Simulation summary

Task: estimate the r2SCAN0 result for Al2WO6 (P6/mcc, No. 192).
Answer: volume 14.0 Å³/atom

Task: estimate the DFT (r2SCAN) result for ScMo2O6N (Pa-3, No. 205).
Answer: formation energy -2.28 eV/atom

Task: estimate the DFT (r2SCAN) result for ZnBiAs (P41212).
Answer: magnetic moment 0.00 μB/atom

Q: What does DFT (r2SCAN) give for the V2MoSe(001) surface (P4/nmm, No. 129)?
A: The work function is 4.19 eV.

Task: estimate the r2SCAN+rVV10 result for the PbPtS3(001) surface (Pnma, No. 62).
Answer: surface energy 0.39 J/m2

Q: What does DFT (r2SCAN) give for Fe2PtCu (P4/mmm, No. 123)?
A: The shear modulus is 83 GPa and the Young's modulus is 218 GPa.

Task: estimate the DFT-PBEsol result for the (111) surface of rock-salt SnP (Fm-3m).
Answer: surface energy 0.59 J/m2

Task: estimate the PBE0 result for CaSi4(CN2)3N4 (P2, No. 3).
Answer: volume 13.7 Å³/atom

Q: What does perturbation theory (r2SCAN) give for Zr3Pt3Sb4 (I-43d)?
A: The electronic permittivity, as AMSET was given it is 26.2.

Task: estimate the hybrid DFT (HSE06) result for Mg9Be6O4N7F (P1, No. 1).
Answer: volume 8.5 Å³/atom

Task: estimate the r2SCAN+rVV10 result for TiOBrF (Cmcm, No. 63).
Answer: magnetic moment 0.00 μB/atom

Task: estimate the DFT (r2SCAN) result for Li19Cu2Zn3Si8 (P-4, No. 81).
Answer: magnetic moment 0.00 μB/atom

Q: What does hybrid DFT (HSE06) give for As2Cl5 (P-1, No. 2)?
A: The calculated band gap is 2.65 eV.

Q: What does DFT (r2SCAN) give for the L12 AgAu3(211) surface?
A: The surface energy is 1.04 J/m2.

Q: What does r2SCAN+rVV10 give for CuIn5Te8 (I-4m2, No. 119)?
A: The shear modulus is 17 GPa and the Young's modulus is 44 GPa.

Q: What does r2SCAN+rVV10 give for InGa2P3 (Imm2, No. 44)?
A: The density is 4.42 g/cm³, the energy above competing phases is 15 meV/atom and the cohesive energy is 3.67 eV/atom.